Simulation summary

Formula & Symmetry & Functional & Result \\
\hline
Ag1 S3 Tl1 U1 & #63 & r2SCAN+rVV10 & distance between the nearest silver and sulfur atoms 2.47 angstrom; distance between the nearest uranium and sulfur atoms 2.72 angstrom; distance between the nearest thallium and sulfur atoms 3.14 angstrom \\
Ir1 Mg2 Zn1 & #63 & r2SCAN & nearest-neighbour spacing d(Zn–Zn) 2.42 angstrom; distance between the nearest iridium and zinc atoms 2.49 angstrom; distance between the nearest magnesium and iridium atoms 2.69 angstrom \\
Y2Sc3Ni2 & C2/m & r2SCAN & distance between the nearest scandium and nickel atoms 2.51 angstrom; distance between the nearest yttrium and nickel atoms 2.79 angstrom \\
Sc9Ni5Ge8 & Immm & r2SCAN & distance between the nearest nickel and germanium atoms 2.30 angstrom; distance between the nearest scandium and germanium atoms 2.71 angstrom \\
Ga9 Zn1 Zr2 & #123 & r2SCAN & distance between the nearest zirconium and gallium atoms 2.85 angstrom; nearest-neighbour spacing d(Ga–Ga) 2.86 angstrom; distance between the nearest zinc and gallium atoms 2.86 angstrom \\
Cu7 Ga3 Y2 & #10 & r2SCAN & distance between the nearest copper and gallium atoms 2.47 angstrom; nearest-neighbour spacing d(Cu–Cu) 2.50 angstrom; distance between the nearest yttrium and copper atoms 2.89 angstrom \\
Pt2 Ti1 Zn3 & #12 & r2SCAN & distance between the nearest platinum and zinc atoms 2.62 angstrom; nearest-neighbour spacing d(Zn–Zn) 2.66 angstrom; distance between the nearest titanium and platinum atoms 2.69 angstrom \\
Na2 O3 Se1 & #14 & r2SCAN & distance between the nearest selenium and oxygen atoms 1.70 angstrom; distance between the nearest sodium and oxygen atoms 2.34 angstrom \\